Ge$_{3}$Pb (I$\bar{4}$2d, #122)
functional: PET-OMat-S (machine-learned potential)
bulk modulus B: 47 GPa

Al$_{2}$Ni$_{5}$Pt (I4/mmm, #139)
functional: DFT-PBEsol
V/N: 12 Å3/atom

RuIr4Ni5 (P3m1)
functional: DFT-HSE06
calculated band gap: 0.0 eV

As$_{2}$In$_{4}$PSb (P$\bar{4}$m2, #115)
functional: DFT-HSE06
calculated band gap: 0.3 eV